DFT results

formula	space group	case	functional	effective mass of electrons [m_0]
Mo4Se7Te	No. 8	+2% strain along [001], no Poisson relaxation	r2SCAN+D3(BJ)	0.70